compound; space group; case; theory; remark; nearest-neighbour W–P distance, charge state 0 [Å]; off-centre displacement of the W atom at charge 0 [Å]; nearest-neighbour W–P distance, charge state -1 [Å]; off-centre displacement of the W atom at charge -1 [Å]
zinc-blende aluminium phosphide; F-43m; tungsten replacing aluminum; r2SCAN meta-GGA; this charge state isn't settled; 2.40; 0.05; 2.34; 0.03